Zn2SnGeN4 (I-4)
functional: DFT (r2SCAN)
principal component of the electric field gradient at the nitrogen site: -3.06 ×10²¹ V/m²
nitrogen electric field gradient (EFG) asymmetry parameter: 0.98
magnitude of the N quadrupole coupling constant: 1.51 MHz
max. NQR freq. (N): 1.50 MHz

ScLa₃Na₄Te₈ (R-3m)
functional: r²SCAN+rVV10
principal component of the electric field gradient at the lanthanum site: 2.40 ×10²¹ V/m²
lanthanum electric field gradient (EFG) asymmetry parameter: 0.18
magnitude of the La quadrupole coupling constant: 11.9 MHz
max. NQR freq. (La): 2.55 MHz
principal component of the electric field gradient at the scandium site: -0.22 ×10²¹ V/m²
scandium electric field gradient (EFG) asymmetry parameter: 0.00

Sn₈AlLa₄ (Pmm2)
functional: DFT (r2SCAN)
principal component of the electric field gradient at the aluminum site: 0.22 ×10²¹ V/m²
aluminum electric field gradient (EFG) asymmetry parameter: 0.66
magnitude of the Al quadrupole coupling constant: 0.776 MHz
max. NQR freq. (Al): 0.217 MHz

Ni2IrCu (Cmmm)
functional: DFT (r2SCAN)
principal component of the electric field gradient at the nickel site: -3.33 ×10²¹ V/m²
nickel electric field gradient (EFG) asymmetry parameter: 0.44
magnitude of the Ni quadrupole coupling constant: 13.1 MHz
max. NQR freq. (Ni): 6.74 MHz
principal component of the electric field gradient at the copper site: 1.06 ×10²¹ V/m²
copper electric field gradient (EFG) asymmetry parameter: 0.62

Ga₂IrRuSr (I-4m2)
functional: DFT (r2SCAN)
principal component of the electric field gradient at the strontium site: -7.68 ×10²¹ V/m²
strontium electric field gradient (EFG) asymmetry parameter: 0.00
magnitude of the Sr quadrupole coupling constant: 56.6 MHz
max. NQR freq. (Sr): 9.44 MHz
principal component of the electric field gradient at the ruthenium site: 5.07 ×10²¹ V/m²
ruthenium electric field gradient (EFG) asymmetry parameter: 0.00

InAgAu₂ (Pmmn)
functional: DFT (r2SCAN)
principal component of the electric field gradient at the silver site: -1.27 ×10²¹ V/m²
silver electric field gradient (EFG) asymmetry parameter: 0.50
principal component of the electric field gradient at the indium site: -1.44 ×10²¹ V/m²
indium electric field gradient (EFG) asymmetry parameter: 0.42
magnitude of the In quadrupole coupling constant: 26.8 MHz
max. NQR freq. (In): 4.41 MHz

C16H18N2 (P-1)
functional: r²SCAN+rVV10
principal component of the electric field gradient at the nitrogen site: -10.5 ×10²¹ V/m²
nitrogen electric field gradient (EFG) asymmetry parameter: 0.30
magnitude of the N quadrupole coupling constant: 5.20 MHz
max. NQR freq. (N): 4.30 MHz

In₂Ag₄Sr₃ (C2/m)
functional: DFT (r2SCAN)
principal component of the electric field gradient at the indium site: 10.6 ×10²¹ V/m²
indium electric field gradient (EFG) asymmetry parameter: 0.57
magnitude of the In quadrupole coupling constant: 198 MHz
max. NQR freq. (In): 32.1 MHz

Ag₃Ca₂Ge (Fmmm)
functional: DFT (r2SCAN)
principal component of the electric field gradient at the germanium site: 6.88 ×10²¹ V/m²
germanium electric field gradient (EFG) asymmetry parameter: 0.00
magnitude of the Ge quadrupole coupling constant: 32.6 MHz
max. NQR freq. (Ge): 5.43 MHz

GaZn₂CoBa (P4/mmm)
functional: DFT (r2SCAN)
principal component of the electric field gradient at the gallium site: -16.8 ×10²¹ V/m²
gallium electric field gradient (EFG) asymmetry parameter: 0.00
magnitude of the Ga quadrupole coupling constant: 69.6 MHz
max. NQR freq. (Ga): 34.8 MHz

SnPd₁₂Sb₃ (P4/mmm)
functional: DFT (r2SCAN)
principal component of the electric field gradient at the tin site: -0.86 ×10²¹ V/m²
tin electric field gradient (EFG) asymmetry parameter: 0.00

Ba₂IF₃ (P-3m1)
functional: DFT (r2SCAN)
principal component of the electric field gradient at the barium site: 7.84 ×10²¹ V/m²
barium electric field gradient (EFG) asymmetry parameter: 0.00
magnitude of the Ba quadrupole coupling constant: 44.8 MHz
max. NQR freq. (Ba): 22.4 MHz
principal component of the electric field gradient at the iodine site: 6.81 ×10²¹ V/m²
iodine electric field gradient (EFG) asymmetry parameter: 0.00